Computed values

bixbyite indium sesquioxide (space group Ia-3, no. 206), titanium-for-indium substitution (TiIn), In(C2) site, q = +1 by r2SCAN => distance from Ti to O (the 2 nearest O) 1.94 Å, stretching force constant between Ti and O (the 2 nearest O) 5.7 eV/Å², distance from Ti to O (the 3rd to 4th nearest O) 1.98 Å, stretching force constant between Ti and O (the 3rd to 4th nearest O) 4.2 eV/Å², distance from Ti to O (the 5th to 6th nearest O) 2.16 Å, stretching force constant between Ti and O (the 5th to 6th nearest O) 0.3 eV/Å²
baddeleyite-type hafnium dioxide, titanium-for-hafnium substitution (TiHf), uncharged by PBEsol => distance from Ti to O (the nearest O) 1.89 Å, stretching force constant between Ti and O (the nearest O) 7.2 eV/Å², distance from Ti to O (the 2nd nearest O) 1.92 Å, stretching force constant between Ti and O (the 2nd nearest O) 4.4 eV/Å², distance from Ti to O (the 3rd nearest O) 2.02 Å, stretching force constant between Ti and O (the 3rd nearest O) 2.7 eV/Å²
indium gallium zinc oxide (space group R3m, no. 160), titanium-for-gallium substitution (TiGa), ordered model, q = +1 by r2SCAN => distance from Ti to O (the 3 nearest O) 1.87 Å, stretching force constant between Ti and O (the 3 nearest O) 12.4 eV/Å², distance from Ti to O (the 4th nearest O) 1.96 Å, stretching force constant between Ti and O (the 4th nearest O) 5.2 eV/Å², distance from Ti to O (the 5th nearest O) 1.98 Å, stretching force constant between Ti and O (the 5th nearest O) 4.9 eV/Å²